Calculated properties

Calculations on an O atom (bonded to 3 In and 1 Ga; 2.52 Å from the defect) at an O vacancy holding one H (charge +1; as H on metal; the missing O was bonded to 2 In, 1 Ga and 1 Zn; nearest metals In at 2.0 Å, Zn at 2.2 Å, In at 2.8 Å, Ga at 3.3 Å and Ga at 3.5 Å) in a-InGaZnO₄ (cooling rate 270 K/ps) with r²SCAN (remark: not checked against measurements; a learned potential made the glass; includes a lasting rearrangement of the glass; without the cell's charged background, about 0.2 eV higher per unit of positive charge; with the core hole its sign may differ) yield an O 1s BE shift (initial state only) vs. mean O BE of the defect-free film of 0.03 eV and an initial-state contribution to the O 1s binding energy shift, referenced to the same atom with no defect present of -0.05 eV.